Computed values

compound	symmetry	system	functional	remark	result
RuTi	Pm-3m	vacancy-mediated migration of Sc, Ti sublattice, paired with V_Ti, rich limits at the elemental references or the onset of spontaneous vacancy formation, other compounds not considered	r²SCAN	this method missed its lab check; an upper bound; diffusion in real samples may be far faster	activation energy of diffusion with equilibrium vacancies (Ru-rich) 4.81 eV; activation energy of diffusion with equilibrium vacancies (Ti-rich) 6.51 eV
NiSi2	Fm-3m	vacancy-mediated migration of Mo, Ni sublattice, paired with V_Ni, rich limits at the elemental references or the onset of spontaneous vacancy formation, other compounds not considered	r²SCAN	this method missed its lab check; an upper bound; diffusion in real samples may be far faster	activation energy of diffusion with equilibrium vacancies (Ni-rich) 5.11 eV; activation energy of diffusion with equilibrium vacancies (Si-rich) 4.77 eV